{"compound": "4H-SiC(0001), with one OH on each top Si atom", "system": "ordered monolayer of the aminosilane C14H16F17NSi (O-H* + R-SiMe2(NMe2) → O-SiMe2R* + HNMe2, R = 1H,1H,2H,2H-perfluorodecyl), 2.44 molecules per nm², 1 per cell", "method": "rev-vdW-DF2", "remark": "on the hexagonally stacked one of this polytype's two terraces", "number of gauche defects in the chains [per cell]": 0, "number of adsorbate–surface bonds averaged over the molecules [per molecule]": 1, "Si(molecule)–O(surface) bond length [Å]": 1.68}
{"compound": "unmodified silver (111)", "system": "ordered monolayer of the carboxylic acid C12H25NO2 (R-COOH → RCOO* + ½ H2, R = 11-aminoundecyl), 4.63 molecules/nm², 1 per cell", "method": "rev-vdW-DF2", "number of gauche defects in the chains [per cell]": 0, "number of adsorbate–surface bonds averaged over the molecules [per molecule]": 3, "average O–Ag bond length (molecule–surface) [Å]": 2.34}